Calculated properties

- Sn3S2Se4 [C2/m]: GW (G0W0 from PBE) calculated E_gap 1.12 eV